Formula	Space group	Case	Method	Remark	Surface formation energy [J/m^2]
(110)-oriented RuPt3 surface	P4/mmm, No. 123	7.7 Å thick	PBEsol	-	2.6
(010)-oriented HfNb3C2N2 surface	Cm, No. 8	4.6 Å thick	r²SCAN+SOC	doubtful: it includes the strain energy of another functional's geometry	3.0
(110)-oriented Sr2PdNiAs4 surface	Amm2, No. 38	7.8 Å thick	SevenNet-l3i5 (machine-learned potential)	-	0.5
(100)-oriented Mg2YAu2 surface	I4/mmm, No. 139	4.0 Å thick	PET-OMat-S (machine-learned potential)	-	0.9
(010)-oriented Nb2Co3Cu surface	Ama2, No. 40	8.2 Å thick	r2SCAN	-	2.5
(11-20)-oriented BaAgSi surface	P6_3/mmc, No. 194	6.6 Å thick	r2SCAN	-	0.8
NbVO5	P21/m	(010) surface, 9.2 Å film	PBEsol	-	0.7
(110)-oriented RuCuZn2 surface	Fm-3m, No. 225	6.2 Å thick	r2SCAN	-	1.7
(311)-oriented TaW surface	Fd-3m, No. 227	7.7 Å thick	HSE06	doubtful: it includes the strain energy of another functional's geometry	3.6
(010)-oriented ZrCuSn surface	Pnma, No. 62	8.6 Å thick	r2SCAN	-	1.5
(001)-oriented Ti5MoMn6 surface	Immm, No. 71	18.7 Å thick	PBEsol	-	2.9
(110)-oriented MnNiSn surface	F-43m, No. 216	8.2 Å thick	HSE06	doubtful: it includes the strain energy of another functional's geometry	1.2